{"compound": "Co3Cu3Sn2", "space_group": "#47", "method": "vdW-DF-cx", "magnetic moment [μB per atom]": 0.16}
{"compound": "LuGa2Al2", "space_group": "#139", "system": "+2% biaxial strain in the (001) plane", "method": "r2SCAN-L", "remark": "doubtful", "energy relative to the unstrained cell [meV/atom]": 5.507}
{"compound": "CB4Cl6O", "space_group": "R3m", "method": "rVV10", "lowest optical phonon at the zone centre (negative if imaginary) [cm⁻¹]": 32.56}
{"compound": "B2PAs", "space_group": "P3m1", "system": "+2.4% biaxial strain in the (0001) plane, other dimensions held", "method": "HSE06@PBE", "calculated smallest direct gap [eV]": 2.811}